Simulation summary

With r2SCAN+rVV10, we obtain for the reaction Si-C + HBr → Si-Br + H-C of one molecule with one Si-C bond in hydrogenated amorphous silicon carbide (SiC:H) with 42% H (modelled as Si40C44H60) (at one 1.88 Å bond picked as typical, with the attacked Si bonded to 4 C, and the leaving C to 2 H and 2 Si at angles of 107°, 108° and 111° to the bond) (remark: barely checked against measurements; the glass is a bond-switching model; probably about 0.2 eV too low, to judge by coupled cluster on molecules; a higher saddle may lie on the way) a transition-state energy (relative to the free gas and the empty glass) of 2.03 eV and an activation barrier (from the molecule's lowest state beside the bond) of 2.33 eV.
With PBE0-D3(BJ) on r2SCAN+rVV10 geometries, we obtain for the reaction Si-O + NH3 → Si-NH2 + H-O of one molecule with one Si-O bond in amorphous CaMgSi2O6 (mean over 3 typical bonds) (remark: barely checked against measurements; a learned potential made the glass; probably about 0.2 eV too low, to judge by coupled cluster on molecules; the search is unsure in glasses with a metal; at some sites it includes a lasting rearrangement of the glass) a transition-state energy (relative to the free gas and the empty glass) of 2.03 eV.
With r2SCAN+rVV10, we obtain for the reaction Ga-O + H2S → Ga-SH + H-O of one molecule with one Ga-O bond in amorphous Ga2O3 (at one 1.91 Å bond picked for a low transition state, with the attacked Ga bonded to 5 O, and the leaving O to 3 Ga at angles of 120° and 121° to the bond) (remark: barely checked against measurements; a learned potential made the glass; other bonds change too; probably about 0.2 eV too low, to judge by coupled cluster on molecules; the search is unsure in glasses with a metal; the attacked bond doesn't fully break) a transition-state energy (relative to the free gas and the empty glass) of 0.57 eV and an activation barrier (from the molecule's lowest state beside the bond) of 0.64 eV.
Calculations on the reaction Ge-S + HBr → Ge-Br + H-S of one molecule with one Ge-S bond in GeS2 in non-crystalline form (for one representative 2.27 Å Ge–S bond, attacked Ge coordinated by 4 S, leaving S by 2 Ge, Ge–S–Ge angle 82°) with rev-vdW-DF2 on r2SCAN+rVV10 geometries (remark: barely checked against measurements; a learned potential made the glass; probably about 0.2 eV too low, to judge by coupled cluster on molecules) yield a transition-state energy (relative to the free gas and the empty glass) of 0.59 eV and an activation barrier (from the molecule's lowest state beside the bond) of 0.93 eV.
Calculations on the reaction As-Se + H2 → As-H + H-Se of one molecule with one As-Se bond in As2Se3 in non-crystalline form (at one 2.46 Å bond picked as typical, with the attacked As bonded to 3 Se, and the leaving Se to 1 Se and 1 As at an angle of 108° to the bond) with r2SCAN+rVV10 (remark: barely checked against measurements; a learned potential made the glass; other bonds change too; probably about 0.2 eV too low, to judge by coupled cluster on molecules) yield a transition-state energy (relative to the free gas and the empty glass) of 1.86 eV and an activation barrier (from the molecule's lowest state beside the bond) of 1.32 eV.
Calculations on the reaction O-H* + Si2Cl6 → O-Si(SiCl3)Cl2* + HCl (first ligand exchange; SiCl3 = trichlorosilyl) on hydroxylated wurtzite ZnO(10-10), with 3.0 terminal OH, 3.0 bridging OH and 3.0 H2O per nm² (1.34 nm² cell) with HSE06-D3(BJ)//r2SCAN+rVV10 (remark: r2SCAN+rVV10 missed its lab check on barriers; a barrierless path may exist; a lower path may exist) yield a transition-state energy (relative to the separated reactants) of -0.33 eV, a reverse barrier (from an intermediate) of 1.02 eV and an overall barrier (largest rise from any state to a later one, desorption included) of 0.43 eV.
Calculations on the reaction Si-O + NH3 → Si-NH2 + H-O of one molecule with one Si-O bond in Y2Si2O7 in non-crystalline form (single reaction site chosen for low E_product, 1.65 Å bond, first shell of attacked Si: 4 O, of leaving O: 1 Si and 2 Y, θ at O = 92° and 122° relative to the bond) with r2SCAN on r2SCAN+rVV10 geometries (remark: barely checked against measurements; a learned potential made the glass; other bonds change too; probably about 0.2 eV too low, to judge by coupled cluster on molecules; the search is unsure in glasses with a metal) yield a transition-state energy (relative to the free gas and the empty glass) of 2.37 eV.
With rev-vdW-DF2 on r2SCAN+rVV10 geometries, we obtain for the reaction Ge-Se + CH3OH → Ge-OCH3 + H-Se of one molecule with one Ge-Se bond in GeSe in non-crystalline form (at one 2.58 Å bond picked as typical, with the attacked Ge bonded to 2 Se and 1 Ge, and the leaving Se to 3 Ge at angles of 92° and 93° to the bond) (remark: barely checked against measurements; a learned potential made the glass; other bonds change too; probably about 0.2 eV too low, to judge by coupled cluster on molecules; includes a lasting rearrangement of the glass) a transition-state energy (relative to the free gas and the empty glass) of 1.78 eV.
Calculations on the reaction Si-OH + H2S → Si-SH + H2O of one molecule with one Si-OH bond in amorphous SiO2 with one OH group to six Si (modelled as Si36O75H6) (at one 1.62 Å bond picked as typical, with the attacked Si bonded to 4 O, and the leaving O to 1 H and 1 Si at an angle of 114° to the bond) with PBE0-D3(BJ) on r2SCAN+rVV10 geometries (remark: barely checked against measurements; the glass is a bond-switching model; probably about 0.2 eV too low, to judge by coupled cluster on molecules; the highest of 2 saddles) yield a transition-state energy (relative to the free gas and the empty glass) of 1.36 eV and an activation barrier (from the molecule's lowest state beside the bond) of 1.86 eV.
Calculations on the ligand transfer F* + In(CH3)3 → CH3* + InF(CH3)2, which hands CH3 to a top Zr atom (originally bonded to 6 F) on β-ZrF4(-111) (1.80 nm² cell) with r2SCAN+rVV10 (remark: this method missed its lab check on barriers; a higher saddle may lie on the way; a lower path may exist; the barrier may be largely the molecule's release from another site; the saddle may be that of another motion) yield a transition-state energy (relative to the separated reactants) of -0.33 eV, a reverse barrier (from the adsorbed products) of 0.75 eV and an overall barrier (largest rise from any state to a later one, desorption included) of 2.20 eV.
With r2SCAN+rVV10, we obtain for the reaction Si-O + H2 → Si-H + H-O of one molecule with one Si-O bond in amorphous SiOₓ with x = 1.75 (modelled as Si40O70) (lowest found in a search over such bonds) (remark: barely checked against measurements; the glass is a bond-switching model; probably about 0.2 eV too low, to judge by coupled cluster on molecules) a transition-state energy (relative to the free gas and the empty glass) of 1.81 eV.
Calculations on the reaction Ge-Se + HCl → Ge-Cl + H-Se of one molecule with one Ge-Se bond in GeSe2 in non-crystalline form (for one representative 2.38 Å Ge–Se bond, attacked Ge coordinated by 4 Se, leaving Se by 2 Ge, Ge–Se–Ge angle 80°) with r2SCAN on r2SCAN+rVV10 geometries (remark: barely checked against measurements; a learned potential made the glass; probably about 0.2 eV too low, to judge by coupled cluster on molecules; the highest of 2 saddles) yield a transition-state energy (relative to the free gas and the empty glass) of 1.04 eV and an activation barrier (from the molecule's lowest state beside the bond) of 1.23 eV.
Calculations on the reaction Si-O + CH3OH → Si-OCH3 + H-O of one molecule with one Si-O bond in BPSG with an atomic ratio B:P:Si = 3:2:14 (modeled as Si28B6P4O75) (for one representative 1.62 Å Si–O bond, attacked Si coordinated by 4 O, leaving O by 2 Si, Si–O–Si angle 143°) with rev-vdW-DF2 on r2SCAN+rVV10 geometries (remark: barely checked against measurements; the glass is a bond-switching model; probably about 0.2 eV too low, to judge by coupled cluster on molecules) yield a transition-state energy (relative to the free gas and the empty glass) of 1.68 eV and an activation barrier (from the molecule's lowest state beside the bond) of 1.45 eV.
With r2SCAN on r2SCAN+rVV10 geometries, we obtain for the reaction Si-C + HCl → Si-Cl + H-C of one molecule with one Si-C bond in amorphous SiOCN with 11% H (modelled as Si40O40N18C10H14) (mean over 3 typical bonds) (remark: barely checked against measurements; the glass is a bond-switching model; probably about 0.2 eV too low, to judge by coupled cluster on molecules; many such bonds gave no path; at some sites a higher saddle may lie on the way) a transition-state energy (relative to the free gas and the empty glass) of 1.96 eV and an activation barrier (from the molecule's lowest state beside the bond) of 2.14 eV.
Calculations on the reaction Al-O + HBr → Al-Br + H-O of one molecule with one Al-O bond in Al3O3N in non-crystalline form (avg. over 2 typical bond sites) with r2SCAN+rVV10 (remark: barely checked against measurements; a learned potential made the glass; probably about 0.2 eV too low, to judge by coupled cluster on molecules; the search is unsure in glasses with a metal; many such bonds gave no path; the molecule may have easier ways to react; at some sites the attacked bond doesn't fully break) yield a transition-state energy (relative to the free gas and the empty glass) of 4.51 eV.
With r2SCAN on r2SCAN+rVV10 geometries, we obtain for the reaction Si-O + H2 → Si-H + H-O of one molecule with one Si-O bond in Zn2SiO4 in non-crystalline form (attack at Si with 4 O nearest neighbors, breaking a typical 1.61 Å bond to O, which has 1 Si and 2 Zn neighbors and bond angles of 118° and 148° with that bond) (remark: barely checked against measurements; a learned potential made the glass; other bonds change too; probably about 0.2 eV too low, to judge by coupled cluster on molecules; the search is unsure in glasses with a metal; reducing the cations instead may be far more favourable; the highest of 2 saddles; the attacked bond doesn't fully break; a higher saddle may lie on the way) a transition-state energy (relative to the free gas and the empty glass) of 1.98 eV and an activation barrier (from the molecule's lowest state beside the bond) of 1.97 eV.
With rev-vdW-DF2 on r2SCAN+rVV10 geometries, we obtain for the reaction Si-Si + HCl → Si-Cl + H-Si of one molecule with one Si-Si bond in Si-rich a-SiN:H with 13 at.% H (Si52N56H16 model) (avg. over 3 typical bond sites) (remark: barely checked against measurements; the glass is a bond-switching model; probably about 0.2 eV too low, to judge by coupled cluster on molecules; many such bonds gave no path; at some sites the attacked bond doesn't fully break) a transition-state energy (relative to the free gas and the empty glass) of 2.40 eV and an activation barrier (from the molecule's lowest state beside the bond) of 0.60 eV.
With RPBE//r2SCAN+rVV10, we obtain for the etch step I(g) → I (on its neighbour Si), with the surface's Si-Si (the named bond) parted, and Si-H formed (the first reaction of I• near the Si-Si dimer bond of (*Si)2(*SiH)SiI) on Si(100)-(2×1):H with one H on each dimer atom (cell area 1.18 nm²) (remark: r2SCAN+rVV10 missed its lab check on barriers; a barrierless path may exist; another bond may react more easily; semilocal DFT tends to lower or remove radicals' barriers; the etchant has already bound at the start; the saddle may be that of another motion; without the halogen atom's spin-orbit coupling) a transition-state energy (relative to the separated reactants) of 0.03 eV.
With rev-vdW-DF2 on r2SCAN+rVV10 geometries, we obtain for the reaction In-O + H2S → In-SH + H-O of one molecule with one In-O bond in amorphous InGaZnO4 (at one 2.19 Å bond picked as typical, with the attacked In bonded to 6 O, and the leaving O to 4 In at angles of 108°, 112° and 139° to the bond) (remark: barely checked against measurements; a learned potential made the glass; other bonds change too; probably about 0.2 eV too low, to judge by coupled cluster on molecules; the search is unsure in glasses with a metal; the attacked bond doesn't fully break) a transition-state energy (relative to the free gas and the empty glass) of 2.85 eV and an activation barrier (from the molecule's lowest state beside the bond) of 0.32 eV.
With r2SCAN+rVV10, we obtain for the reaction Pt(MeCp)Me3 → Pt(MeCp)Me2* + Me* (dissociative adsorption) on clean Pt(111) (surface supercell of 1.07 nm²) (remark: this method missed its lab check on barriers; a higher saddle may lie on the way; crowded by its periodic images; its electronic state is in doubt) a transition-state energy (relative to the separated reactants) of -2.02 eV and a reverse barrier of 0.63 eV.
With rev-vdW-DF2//r2SCAN+rVV10, we obtain for the reaction O-GaEt2* + O3 → O-GaEt(CH2CH2-OOOH)* (oxidant's insertion; following O-H* + GaEt3 → O-GaEt2* + C2H6; the grafted Ga is bonded to one O and one OH of the surface) on α-cristobalite SiO2(101) with 4.9 single Si-OH groups per nm² (surface supercell of 1.63 nm²) (remark: not checked against measurements; a higher saddle may lie on the way; a lower path may exist; its electronic state is in doubt; one determinant describes ozone poorly) a transition-state energy (relative to the separated reactants) of -0.17 eV and a reverse barrier of 1.77 eV.
Calculations on the reaction Sn-O + NH3 → Sn-NH2 + H-O of one molecule with one Sn-O bond in amorphous SnO2 (lowest found in a search over such bonds) with PBE0-D3(BJ) on r2SCAN+rVV10 geometries (remark: barely checked against measurements; a learned potential made the glass; probably about 0.2 eV too low, to judge by coupled cluster on molecules; the search is unsure in glasses with a metal; the attacked bond doesn't fully break) yield a transition-state energy (relative to the free gas and the empty glass) of -0.25 eV.
With rev-vdW-DF2 on r2SCAN+rVV10 geometries, we obtain for the reaction Hf-O + CH3OH → Hf-OCH3 + H-O of one molecule with one Hf-O bond in HfSiO4 in non-crystalline form (scissile bond 2 Å, one site picked for a low-lying TS, Hf reaction center bound to 6 O, departing O bound to 1 Si and 1 Hf at 164° from the scissile bond) (remark: barely checked against measurements; a learned potential made the glass; other bonds change too; probably about 0.2 eV too low, to judge by coupled cluster on molecules; the search is unsure in glasses with a metal) a transition-state energy (relative to the free gas and the empty glass) of -0.35 eV.
Calculations on the reaction Si-N + CH3OH → Si-OCH3 + H-N of one molecule with one Si-N bond in Si2N2O in non-crystalline form (reaction at one 1.74 Å bond selected for a low product state, where the attacked Si has 1 O and 3 N ligands and the departing N binds 3 Si at 115° and 121° to that bond) with PBE0-D3(BJ) on r2SCAN+rVV10 geometries (remark: barely checked against measurements; a learned potential made the glass; probably about 0.2 eV too low, to judge by coupled cluster on molecules; the attacked bond doesn't fully break) yield a transition-state energy (relative to the free gas and the empty glass) of 1.53 eV.